DFT results

According to DFT (r2SCAN), TaRuIrRh (space group Pmmm) (on the lattice of TaRuIrCo) has a mean nearest-neighbour distance of 2.673 Å and an average of the 12 shortest interatomic distances from the Rh site of 2.689 Å. At the DFT (r2SCAN) level, Ni₂CuGa (space group P4/mmm, tetragonal) (lattice fixed to that of Pt₂CuGa) shows a mean nearest-neighbour distance of 2.661 Å and an average of the 12 shortest interatomic distances from the Ni site of 2.709 Å. At the DFT (r2SCAN) level, VRh₂Ni (space group P4/mmm, tetragonal) (lattice fixed to that of TiRh₂Ni) (remark: doubtful) shows a mean nearest-neighbour distance of 2.622 Å and an average of the 12 shortest interatomic distances from the V site of 2.651 Å. At the DFT (r2SCAN) level, SbInF₆ (space group R3̄, rhombohedral) (lattice fixed to that of SbRhF₆) shows a mean nearest-neighbour distance of 2.087 Å and an average of the 6 shortest interatomic distances from the In site of 2.072 Å. According to DFT (r2SCAN), Lu₈Si₅C (space group I4̄, tetragonal) (lattice fixed to that of Sc₈Si₅C) has a mean nearest-neighbour distance of 2.572 Å and a mean distance between the Lu site and its first-shell neighbors of 2.894 Å. According to DFT (r2SCAN), ordered In₀.₈Ga₀.₂As₀.₈Sb₀.₂ (space group I4̄m2, tetragonal) ((001)-plane biaxial strain: +1.5%, cell clamped out of plane) has a mean nearest-neighbour distance of 2.651 Å, a minimum first-shell distance around Ga of 2.556 Å and a distance from Ga to its farthest first-shell neighbor of 2.556 Å. At the DFT (r2SCAN) level, Sr₂LuWO₆ (space group C2/m, monoclinic) (strained +2.25% in shear between [100] and [010]) shows a mean nearest-neighbour distance of 2.100 Å, a minimum first-shell distance around Lu of 2.172 Å and a distance from Lu to its farthest first-shell neighbor of 2.183 Å. At the r2SCAN+D3(BJ) level, Cu₂SnCl₆ (space group R3, rhombohedral) ((0001)-plane biaxial strain: +3%, cell clamped out of plane) shows a mean nearest-neighbour distance of 2.270 Å, a minimum first-shell distance around Cl of 2.238 Å and a distance from Cl to its farthest first-shell neighbor of 2.247 Å. According to DFT (r2SCAN), Cr₃Si (space group Pm3̄n, cubic) ((001)-plane biaxial strain: -3.6%, cell clamped out of plane) has a mean nearest-neighbour distance of 2.242 Å, a minimum first-shell distance around Si of 2.415 Å and a distance from Si to its farthest first-shell neighbor of 2.486 Å. According to DFT (r2SCAN), TiAu5 (space group P-62m) (on the lattice of ScAu5) has a mean nearest-neighbour distance of 2.855 Å and an average of the 12 shortest interatomic distances from the Ti site of 2.919 Å. At the DFT (r2SCAN) level, Pb5SSe4 (space group R3m) (on the lattice of Hg5SSe4) shows a mean nearest-neighbour distance of 2.733 Å and an average of the 4 shortest interatomic distances from the Pb site of 2.756 Å. At the r2SCAN+D3(BJ) level, ZrPb₂S₅Se (space group P3m1, trigonal) (lattice fixed to that of ZrSn₂S₅Se) shows a mean nearest-neighbour distance of 2.632 Å and an average of the 6 shortest interatomic distances from the Pb site of 2.673 Å. According to hybrid DFT (HSE06), ScO2 (space group C2/m) (+3% uniaxial strain along [100], other dimensions held) has a mean nearest-neighbour distance of 1.882 Å, a minimum first-shell distance around O of 1.432 Å and a distance from O to its farthest first-shell neighbor of 2.168 Å. According to DFT (r2SCAN), AlHf₄N₄ (space group I4/m, tetragonal) (lattice fixed to that of ScHf₄N₄) has a mean nearest-neighbour distance of 2.251 Å. According to DFT (r2SCAN), Ir₃Al₅ (space group P2/m, monoclinic) (lattice fixed to that of Ag₃Al₅) has a mean nearest-neighbour distance of 2.538 Å and an average of the 12 shortest interatomic distances from the Ir site of 2.784 Å. According to r2SCAN+D3(BJ), ZrTiVS₆ (space group P3m1, trigonal) (lattice fixed to that of ZrTiSnS₆) has a mean nearest-neighbour distance of 2.483 Å and an average of the 6 shortest interatomic distances from the V site of 2.438 Å.